DFT results

Fe4Pt3Ni5 [Pm], neutral Ni vacancy defect (Vac_Ni) (site 3 of 3), 24-atom supercell, elemental reference states
functional: HSE06
remark: doubtful: it includes the strain energy of another functional's geometry
E_form: 1.53 eV

La5GaTe8 [I-4], neutral La vacancy defect (Vac_La) (site 1 of 2), 28-atom supercell, elemental reference states
functional: LDA
remark: doubtful: it includes the strain energy of another functional's geometry
E_form: 5.74 eV

Zn3InFeO6 [R3m], neutral Cu interstitial (Cu_i), 33-atom supercell, elemental reference states
functional: HSE06
remark: not the ground state; doubtful: it includes the strain energy of another functional's geometry
E_form: 4.17 eV

Sr2HfSnO6 [P21/c], neutral O vacancy defect (Vac_O) (site 2 of 3), 40-atom supercell, elemental reference states
functional: HSE06
remark: doubtful: it includes the strain energy of another functional's geometry
E_form: 4.94 eV

ScCoIn5 [P4/mmm], neutral Sc on the Co site (Sc_Co), 28-atom supercell, elemental reference states
functional: LDA
remark: doubtful: it includes the strain energy of another functional's geometry
E_form: 0.55 eV

ZrOsAs [P31m], neutral Zr-on-Os antisite, 27-atom cell, from the pure elements
functional: r²SCAN+SOC
remark: doubtful: it includes the strain energy of another functional's geometry
E_form: 0.04 eV

Y2Ni3Cu [P63/mmc], neutral Cu-on-Y antisite, 36-atom cell, from the pure elements
functional: PBEsol
E_form: 0.55 eV

Zr3Ta5C8 [Cm], neutral Zr on the Ta site (Zr_Ta) (site 3 of 5), 48-atom supercell, elemental reference states
functional: HSE06
remark: doubtful: it includes the strain energy of another functional's geometry
E_form: -0.61 eV

PbBi3Fe3TiO12 [P1], neutral O vacancy (site 12 of 12), 40-atom cell, from the pure elements
functional: PBEsol
remark: not the ground state
E_form: 3.46 eV

V2CrGaO6 [R3], neutral vanadium self-interstitial, 40-atom supercell, elemental reference states
functional: r²SCAN+rVV10
remark: doubtful: it includes the strain energy of another functional's geometry
E_form: 0.88 eV

ZrTiZn4 [F-43m], neutral Ti on the Zr site (Ti_Zr), 24-atom supercell, elemental reference states
functional: PBEsol
E_form: 0.37 eV

RbCuCl3 [C2/c], neutral Cl vacancy defect (Vac_Cl) (site 2 of 3), 40-atom supercell, elemental reference states
functional: HSE06
remark: doubtful: it includes the strain energy of another functional's geometry
E_form: 1.55 eV